ordered In$_{0.5}$Ga$_{0.5}$O in #156, 2D form, 1-layer-thick film
functional: PBE+D3(BJ)
formation energy from the elements: -1.29 eV per atom